crystal & case & method & remark & E_bind(H) referenced to H interstitial 5.5 Å deep in ZnO, E_F at valence-band maximum of ZnO, positive for binding [eV] & binding energy of H (positive for bound) referenced to the H interstitial 5.5 Å deep in ZnO, E_F at midgap of ZnO [eV] & H trapping energy relative to the H interstitial 5.5 Å into ZnO (positive = bound), E_F = E_C of ZnO [eV] \\
\hline
a Zn vacancy with added H near the interface of amorphous Al2O3 on ZnO(11-20) & 2.3 Å into the ZnO from interface 1 & DFT (r2SCAN) & one site in one model; not checked against measurements & 2.04 & 2.57 & 2.57 \\